DFT results

| crystal | symmetry | method | remark | mixing enthalpy with respect to Cmcm CsYHgSe3 and Cmcm CsYHgS3 [meV per atom] |
|---|---|---|---|---|
| Cs2Y2Hg2Se5S | Amm2, No. 38 | MS2 | doubtful: it includes the strain energy of another functional's geometry | 0.134 |
| Cs2Y2Hg2Se3S3 | Cm, No. 8 | WC | doubtful: it includes the strain energy of another functional's geometry | 5.592 |